| formula | system | functional | result |
|---|---|---|---|
| m-HfO2 | zirconium dopant on a hafnium site next to a carbon dopant on an oxygen site (Zr_{Hf}–C_{O}) | hybrid DFT (HSE06) | metastable (+/0) donor level above the valence band 3.10 eV; metastable (+/0) donor level below the conduction band 2.58 eV; metastable (0/-) acceptor level above the valence band 2.88 eV; metastable (0/-) acceptor level below the conduction band 2.81 eV; metastable (-/2-) double acceptor level above the valence band 2.92 eV; metastable (-/2-) double acceptor level below the conduction band 2.77 eV |
| baddeleyite (ZrO2) | gallium dopant on a zirconium site next to a fluorine dopant on an oxygen site (Ga_{Zr}–F_{O}) | DFT (r2SCAN) | metastable (0/-) acceptor level above the valence band 4.28 eV; metastable (-/2-) double acceptor level above the valence band 4.22 eV |